Simulation summary

| Crystal | Symmetry | System | Functional | Remark | Result |
|---|---|---|---|---|---|
| Au3Sb | Pm-3m | - | DFT-r2SCAN | - | principal EFG component Vzz at the Au site -5.90 ×10²¹ V/m²; Au quadrupolar asymmetry parameter ηQ 0.00; Au quadrupolar coupling magnitude 78.0 MHz; highest zero-field quadrupole resonance frequency of the Au nuclei 39.0 MHz |
| lanthanum fluoride selenide | P63/mmc | substitutional holmium on the lanthanum site, at the chemical potential limit most favorable to the defect | r2SCAN with HSE06 band edges | - | formation energy at the VBM for charge state 0 0.49 eV |
| Ti3MoIr2 | Cmmm | iridium-193 Mössbauer spectra | DFT-r2SCAN | - | electric quadrupole splitting at the iridium nucleus 2.83 mm/s; principal EFG component Vzz at the Ir site 18.4 ×10²¹ V/m²; Ir quadrupolar asymmetry parameter ηQ 0.03 |
| ordered Cd0.8Zn0.2Te | R3m | substitutional manganese on the zinc site, at the chemical potential limit most favorable to the defect | r2SCAN+rVV10 with HSE06 band edges | - | formation energy at the VBM for charge state 0 -0.06 eV |
| Co2AlB2 | Cmmm | - | DFT-r2SCAN | - | lowest plasmon energy ħω_pl 15.16 eV |
| rhombohedral LaOF | R-3m | F on O's site, in the growth that favours it most | r2SCAN with HSE06 band edges | - | formation energy for EF in the middle of the band gap -1.66 eV |
| anti-Ruddlesden-Popper Ba4Sb2O | I4/mmm | n-type carriers | r2SCAN with spin–orbit coupling | The undoped crystal's own electrons and holes change the coefficient by 10 μV/K or more up to 10¹⁸ per cm³ at 900 K, and the second set's often at heavier doping and lower temperature too. Those values hang on the gap, and on giving electrons and holes the same relaxation time. r2SCAN usually makes a gap too narrow. HSE06 gives these bands a gap of 0.95 eV | maximum S²σ/τ at 900 K for abs(S) ≥ 100 μV/K 15 ×10¹⁰ W/(m K² s) |
| NaSnN | P63mc | - | r2SCAN and r2SCAN+rVV10 | signs depend on the cell's orientation | r33 0.01 pm/V |